{"compound": "N6 Sc8 Zr1", "space_group": "R-3, No. 148", "method": "isotropic Eliashberg theory in r2SCAN", "isotropic Migdal–Eliashberg critical temperature [K]": 0.0}
{"compound": "MgSi3C2N2", "space_group": "Pmn21", "method": "DD-RSH-CAM", "calculated energy gap [eV]": 4.17}